{"compound": "geikielite (MgTiO3)", "system": "W substitutional on Ti (W_Ti), site fraction 1/8", "method": "DFT (PBEsol)", "remark": "doubtful: differences from other cells or methods may come from unequal k-meshes, smearings or other settings", "largest local spin magnetic moment μ_spin [μ_B]": 0.590}
{"compound": "monoclinic Ag2Cu3F8", "space_group": "C2/m", "method": "r²SCAN+rVV10", "largest local spin magnetic moment μ_spin [μ_B]": 0.780}
{"compound": "tetragonal Rb3Mn2Br7", "space_group": "I4/mmm", "system": "neutral missing Br atom (v_Br) (site 1 of 3), 24 atoms per supercell", "method": "mTASK", "remark": "not the ground state", "largest local spin magnetic moment μ_spin [μ_B]": 4.762}
{"compound": "Sr2MnPt7P3", "space_group": "F222", "method": "HSE06 hybrid DFT", "largest local spin magnetic moment μ_spin [μ_B]": 4.506}
{"compound": "orthorhombic CaRuO3", "space_group": "Pnma", "system": "(001) face, t_film = 7.9 Å", "method": "HSE06 hybrid DFT", "remark": "doubtful: the result may have an error that comes from the set-up or the analysis", "largest local spin magnetic moment μ_spin [μ_B]": 1.242}
{"compound": "trigonal NaMgCuF6", "space_group": "P312", "system": "(11-20) face, t_film = 10.3 Å", "method": "mBEEF", "remark": "doubtful: the run may have ended in a false, metastable or unconverged electronic or spin state", "largest local spin magnetic moment μ_spin [μ_B]": 1.173}
{"compound": "monoclinic CuAuF5", "space_group": "C2/c", "method": "optB88-vdW", "remark": "doubtful: the run may have ended in a false, metastable or unconverged electronic or spin state", "largest local spin magnetic moment μ_spin [μ_B]": 0.002}
{"compound": "MoW3ReS9Te", "space_group": "Cm", "method": "HSEsol", "largest local spin magnetic moment μ_spin [μ_B]": 0.724}
{"compound": "monoclinic V3MnO8", "space_group": "C2", "method": "HISS", "remark": "not the ground state", "largest local spin magnetic moment μ_spin [μ_B]": 4.056}
{"compound": "SiO2", "space_group": "P1", "system": "Nb substituting for Si (site 2 of 4), 25% Nb", "method": "PBEsol+SOC", "remark": "doubtful: differences from other cells or methods may come from unequal k-meshes, smearings or other settings", "largest local spin magnetic moment μ_spin [μ_B]": 0.643}
{"compound": "NaTbS2", "space_group": "R-3m", "system": "(11-20) surface, 4.0 Å film", "method": "DFT (PBEsol)", "largest local spin magnetic moment μ_spin [μ_B]": 5.856}
{"compound": "K4IrO4", "space_group": "C2/m", "system": "F substituting for O, 1 in 16", "method": "HISS", "largest local spin magnetic moment μ_spin [μ_B]": 1.526}